DFT results

crystal	symmetry	method	isotropic aggregate V$_S$ [km/s]	Debye temperature (elastic) [K]
Ag$_4$CuNiAl$_2$Te$_8$	C2	PET-OMat-S (machine-learned potential)	1.012	110.8
Y$_2$Sc$_6$Sb$_3$As$_5$	Imm2	SevenNet-l3i5 (machine-learned potential)	2.527	292.5
MgCdHgZnS$_4$	I$\bar{4}$	MACE-MPA-0 (machine-learned potential)	2.070	240.1
Mo$_8$AlCdGe$_2$C$_4$	Imm2	PET-MAD-S 1.6 (machine-learned potential)	3.339	462.0
SnPbSi$_8$Ge$_8$C$_2$	P1	DFT-r2SCAN	3.476	421.1
V$_{12}$Mo$_2$SiGe	Fm$\bar{3}$	PET-OMAD-S (machine-learned potential)	2.636	373.8
ZrTi2PdNi3P4	Pm	SevenNet-l3i5 (machine-learned potential)	3.137	431.2
LaLu$_5$IrTe$_2$	Amm2	DFT-PBEsol	1.822	206.1
Ti$_5$Co$_4$Cu	P4/mmm	DFT-PBEsol	2.432	348.3
Pt$_4$Cu$_2$InGa	I4/mmm	DFT-r2SCAN	2.186	297.7
ScMnGe	P4/nmm	DFT-PBEsol	3.320	435.8
Fe5CoNi4	P4/m	DFT-PBEsol	3.276	493.0
Ru$_2$Co$_4$PtGeSi$_4$	I4mm	MACE-MPA-0 (machine-learned potential)	2.743	400.8
TaTi$_3$Cu$_3$	P6mm	EAM (force field)	2.024	274.7
Hf$_2$SnGeO$_8$	I$\bar{4}$m2	DFT-PBEsol	2.917	424.6
TaMo$_5$Pt$_{10}$	Immm	PET-OMAD-S (machine-learned potential)	2.573	346.8
SrMgHfZrSb$_4$	P$\bar{1}$	PET-OMat-S (machine-learned potential)	1.840	201.5
FeRu$_2$Sn$_3$	Imma	PET-OMat-S (machine-learned potential)	2.692	331.5
YSc$_5$Rh$_3$Pd$_3$	Imm2	PET-MAD-S 1.6 (machine-learned potential)	2.315	296.8
Cs$_2$PtIClBr$_2$	Pm	DFT-PBEsol	1.121	107.7
Ga$_5$AlP$_2$As$_4$	Cm	PET-OMat-S (machine-learned potential)	3.055	355.8
Sc$_6$MgZnO$_2$	Fm$\bar{3}$m	DFT-r2SCAN	4.468	568.7
BaSr$_3$Au$_4$Sn$_2$	C2	PET-MAD-S 1.6 (machine-learned potential)	1.484	162.8
Pt$_5$In$_2$Ga	Pbam	PET-OMat-S (machine-learned potential)	1.704	224.1